With r²SCAN, we obtain for ZrTiNb2Mn8 (space group P3m1) a mean distance from Ti to its 16 nearest neighbours of 2.847 Å.
With r²SCAN, we obtain for Co6HfZrTiSi6 (space group Fmm2) a mean distance from Ti to its 16 nearest neighbours of 2.926 Å.